Computed values

We ran Stillinger-Weber (force field) on ordered Zn0.2Cd0.8S0.2Se0.8 [Imm2, orthorhombic] and found that its softest optical mode frequency at q = 0 (negative if unstable) is 56.47 cm-1.
When AgNaBr2 [R-3m, rhombohedral] is calculated with DFT-r2SCAN, the softest optical mode frequency at q = 0 (negative if unstable) is 63.44 cm-1, the average high-frequency dielectric constant is 3.625, the orientationally averaged refractive index in the long-wavelength limit is 1.904 and the birefringence Δn (n_e − n_o) is -0.058.
When InPd5 [P-62m, hexagonal] is calculated with DFT-PBEsol, the softest optical mode frequency at q = 0 (negative if unstable) is 85.98 cm-1, the phonon-limited basal-plane resistivity at 300 K is 9.277 μΩ cm, the phonon-limited resistivity along the c axis at 300 K is 14.25 μΩ cm, the EPC constant λ is 0.211 and the conduction-electron mean free path at 300 K is 14.67 nm.
We ran DFT-HSE06 on HfPt2Ga [P63/mmc] (+0.75% biaxial strain in the (11-20) plane) and found that its softest optical mode frequency at q = 0 (negative if unstable) is 61.58 cm-1.
We ran rev-vdW-DF2 on AgHg2InSe4 [I-42m] and found that its softest optical mode frequency at q = 0 (negative if unstable) is 12.11 cm-1.
When CuBr3 [C2/m] is calculated with rVV10, the softest optical mode frequency at q = 0 (negative if unstable) is 32.10 cm-1.
We ran PET-OMat-S (machine-learned potential) on ordered Ga0.5Al0.25In0.25As0.75Sb0.25 [Cm, monoclinic] (+1% biaxial strain in the (100) plane) and found that its softest optical mode frequency at q = 0 (negative if unstable) is 62.37 cm-1.
When indium orthovanadate (InVO4) [I41/a, tetragonal] is calculated with vdW-DF3-opt1, the softest optical mode frequency at q = 0 (negative if unstable) is 128.1 cm-1.
We ran DFT-PBEsol on Be4CdS2Se3 [Imm2, orthorhombic] (+3% uniaxial strain along [010]) and found that its softest optical mode frequency at q = 0 (negative if unstable) is 50.13 cm-1, its average high-frequency dielectric constant is 6.227 and its orientationally averaged refractive index in the long-wavelength limit is 2.495.
When NiIrZrMg [F-43m, cubic] is calculated with DFT-HSE06, the softest optical mode frequency at q = 0 (negative if unstable) is 135.4 cm-1.
When Pt2BaAs [I-42d, tetragonal] (-2% uniaxial strain along [110]) is calculated with DFT-r2SCAN, the softest optical mode frequency at q = 0 (negative if unstable) is 16.17 cm-1.
We ran rev-vdW-DF2 on delta-SnAu [P63/mmc, hexagonal] (+1% uniaxial strain along [0001]) and found that its softest optical mode frequency at q = 0 (negative if unstable) is 48.77 cm-1.
We ran PET-MAD-S 1.6 (machine-learned potential) on Bi3AuCu2Sr6 [Immm, orthorhombic] and found that its softest optical mode frequency at q = 0 (negative if unstable) is 25.02 cm-1.
When AlAg6Zn [P-6m2, hexagonal] is calculated with MACE-MPA-0 (machine-learned potential), the softest optical mode frequency at q = 0 (negative if unstable) is 33.21 cm-1.
We ran DFT-r2SCAN on YAgO2 [P63/mmc] (at 16 GPa) and found that its softest optical mode frequency at q = 0 (negative if unstable) is -30.42 cm-1, its average high-frequency dielectric constant is 4.877, its orientationally averaged refractive index in the long-wavelength limit is 2.208 and its birefringence Δn (n_e − n_o) is -0.108.
We ran DFT-r2SCAN on ZrBi2BaO6 [R-3, rhombohedral] (at 3 GPa) and found that its softest optical mode frequency at q = 0 (negative if unstable) is 50.11 cm-1, its average high-frequency dielectric constant is 4.799, its orientationally averaged refractive index in the long-wavelength limit is 2.191 and its birefringence Δn (n_e − n_o) is -0.047.
We ran DFT-r2SCAN on B3N2As [I-4m2, tetragonal] (+2.25% uniaxial strain along [110]) and found that its softest optical mode frequency at q = 0 (negative if unstable) is 272.4 cm-1, its direction-averaged lattice contribution to the thermal conductivity at 300 K is 72.01 W m-1 K-1 and its directionally averaged lattice thermal conductivity at 300 K without isotope scattering is 74.58 W m-1 K-1.
When SnGe7Si4 [P1, triclinic] is calculated with DFT-PBEsol, the softest optical mode frequency at q = 0 (negative if unstable) is 60.21 cm-1.
When MnRh2Al3 [P4/mmm] is calculated with DFT-PBEsol, the softest optical mode frequency at q = 0 (negative if unstable) is 124.0 cm-1.
When ordered HfTa0.5Nb0.5C2 [P2/m, monoclinic] is calculated with PET-OMat-S (machine-learned potential), the softest optical mode frequency at q = 0 (negative if unstable) is 115.0 cm-1.
When ordered In0.75Al0.25Sb0.5As0.5 [C2, monoclinic] (at 1.5 GPa) is calculated with DFT-HSE06, the softest optical mode frequency at q = 0 (negative if unstable) is 50.88 cm-1.
When InPdPtSc [F-43m, cubic] is calculated with DFT-r2SCAN, the softest optical mode frequency at q = 0 (negative if unstable) is 81.03 cm-1.
We ran DFT (LDA) on LaSeBr [P4/nmm, tetragonal] and found that its softest optical mode frequency at q = 0 (negative if unstable) is 66.56 cm-1.
When Ni4Pt3Co [P4/mmm, tetragonal] is calculated with DFT-PBEsol, the softest optical mode frequency at q = 0 (negative if unstable) is 62.19 cm-1.